First-principles data

According to GGA-PBE, ordered NbAs<sub>0.25</sub>P<sub>0.75</sub> in C2 (under uniaxial strain of -1.2% in the [010] direction) has a strain energy per atom of 1.505 meV atom⁻¹ and a uniaxial normal stress (compression negative) of -2.420 GPa. At the PBE+D3(BJ) level, stannic sulfide in P4<sub>2</sub>/nmc (remark: doubtful) shows a static dielectric constant ε<sub>0</sub> of 11.6. When SnS2 (P-3m1) is measured, the static permittivity is 6.2 (along c, infrared reflectivity).